| crystal | symmetry | case | method | remark | result |
|---|---|---|---|---|---|
| CuI | F-43m | under uniaxial tension along [110], all other stress components relaxed | GGA-PBEsol | past the first instability in r2SCAN | true stress σ at a tensile strain of 17.5% 5.55 GPa; true stress σ at a tensile strain of 20% 5.64 GPa; true stress σ at a tensile strain of 22.5% 5.62 GPa; true stress σ at a tensile strain of 25% 5.49 GPa |
| Ru | P63/mmc | ordered alloy with As on 1 of 16 Ru sites, neutral Ru15As cell of symmetry P-6m2, in tension along [0001], other stresses relaxed | r²SCAN | run without spin, though a magnetic state lies lower at the highest stress | true stress σ at a tensile strain of 11.1% 33.8 GPa; true stress σ at a tensile strain of 12.5% 32.9 GPa; true stress σ at a tensile strain of 15% 31.4 GPa |
| BaF2 | Fm-3m | fluorite-type structure, in tension along [100], other stresses relaxed | GGA-PBEsol | past the first instability in r2SCAN | true stress σ at a tensile strain of 17.5% 13.2 GPa; true stress σ at a tensile strain of 20% 15.3 GPa; true stress σ at a tensile strain of 22.5% 17.3 GPa; true stress σ at a tensile strain of 25% 19.3 GPa; true stress σ at a tensile strain of 27.5% 21.2 GPa; true stress σ at a tensile strain of 30% 22.9 GPa |
| Ti2AlC | P63/mmc | MAX phase, tensile loading along [0001] under uniaxial-stress conditions | r²SCAN | - | true stress σ at a tensile strain of 15% 25.5 GPa; true stress σ at a tensile strain of 17.5% 26.7 GPa; true stress σ at a tensile strain of 20% 27.4 GPa; true stress σ at a tensile strain of 22.5% 27.6 GPa; true stress σ at a tensile strain of 25% 27.1 GPa; true stress σ at a tensile strain of 27.5% 26.2 GPa |
| CoAl | Pm-3m | strained along the (111) plane normal, no lateral cell relaxation | GGA-PBEsol | - | true stress σ at a tensile strain of 1.2% 4.49 GPa; true stress σ at a tensile strain of 3% 10.3 GPa; true stress σ at a tensile strain of 6% 18.1 GPa; true stress σ at a tensile strain of 9% 23.7 GPa; true stress σ at a tensile strain of 12% 27.7 GPa; true stress σ at a tensile strain of 15% 30.5 GPa |
| Mo | Im-3m | ordered alloy with Nb on 1 of 16 Mo sites, neutral Mo15Nb cell of symmetry Pm-3m, in tension along [100], other stresses relaxed | GGA-PBEsol | - | true stress σ at a tensile strain of 12.5% 29.9 GPa; true stress σ at a tensile strain of 13.8% 29.6 GPa; true stress σ at a tensile strain of 15% 28.5 GPa |
| TiN | Fm-3m | ordered alloy with Si on 1 of 8 Ti sites, neutral Ti7SiN8 cell of symmetry Fm-3m, in tension along [100], other stresses relaxed | GGA-PBEsol | - | true stress σ at a tensile strain of 1% 5.41 GPa; true stress σ at a tensile strain of 2.5% 12.5 GPa; true stress σ at a tensile strain of 5% 21.8 GPa; true stress σ at a tensile strain of 7.5% 28.5 GPa; true stress σ at a tensile strain of 10% 32.6 GPa; true stress σ at a tensile strain of 11.2% 33.4 GPa |
| W | Im-3m | ordered alloy with Sn on 1 of 16 W sites, neutral W15Sn supercell, space group Pm-3m, uniaxial tension along [100], transverse stresses relaxed | RPBE | - | true stress σ at a tensile strain of 1% 3.15 GPa; true stress σ at a tensile strain of 2.5% 7.46 GPa; true stress σ at a tensile strain of 5% 13.3 GPa; true stress σ at a tensile strain of 7.5% 17.6 GPa; true stress σ at a tensile strain of 10% 19.7 GPa; true stress σ at a tensile strain of 12.5% 20.6 GPa |
| SiO2 | P41212 | α-cristobalite, uniaxial tension along [001], other stresses relaxed | RPBE | past the first instability in r2SCAN | true stress σ at a tensile strain of 45% 49.3 GPa; true stress σ at a tensile strain of 46.2% 48.7 GPa; true stress σ at a tensile strain of 47.5% 47.2 GPa; true stress σ at a tensile strain of 48.8% 45.9 GPa; true stress σ at a tensile strain of 50% 44.3 GPa |
| ZnS | P63mc | wurtzite phase, under uniaxial tensile stress in the [2-1-10] direction | GGA-PBEsol | - | true stress σ at a tensile strain of 30% 11.1 GPa |
| NbAl3 | I4/mmm | D022 structure, under a constant hydrostatic tension of 2 GPa, in tension along [001], other stresses relaxed, stress and strain counted from the hydrostatic state | r²SCAN | past the first instability in r2SCAN | true stress σ at a tensile strain of 17.5% 28.7 GPa; true stress σ at a tensile strain of 20% 29.8 GPa; true stress σ at a tensile strain of 22.5% 30.4 GPa; true stress σ at a tensile strain of 25% 30.4 GPa; true stress σ at a tensile strain of 27.5% 30.0 GPa; true stress σ at a tensile strain of 30% 29.3 GPa |
| TiAl | P4/mmm | L1₀, uniaxial strain perpendicular to (100), in-plane lattice clamped | r²SCAN | run without spin, though a magnetic state lies lower at the highest stress | true stress σ at a tensile strain of 18% 22.9 GPa |
| PtAl2 | Fm-3m | fluorite-type structure, under a constant hydrostatic pressure of 8 GPa, in tension along [100], other stresses relaxed, stress and strain counted from the hydrostatic state | r²SCAN | past the first instability in r2SCAN | true stress σ at a tensile strain of 25% 23.1 GPa; true stress σ at a tensile strain of 27.5% 25.8 GPa; true stress σ at a tensile strain of 30% 28.7 GPa; true stress σ at a tensile strain of 32.5% 31.9 GPa; true stress σ at a tensile strain of 35% 34.8 GPa; true stress σ at a tensile strain of 37.5% 37.3 GPa |
| RuAl | Pm-3m | under uniaxial tension along [210], all other stress components relaxed | RPBE | - | true stress σ at a tensile strain of 15% 24.1 GPa |
| CaO | Fm-3m | under uniaxial tension along [111], all other stress components relaxed | r²SCAN | past the first instability in r2SCAN | true stress σ at a tensile strain of 50% 54.4 GPa |
| BP | F-43m | in tension along [110], other stresses relaxed | GGA-PBEsol | - | true stress σ at a tensile strain of 15% 36.4 GPa; true stress σ at a tensile strain of 17.5% 39.0 GPa; true stress σ at a tensile strain of 20% 40.9 GPa |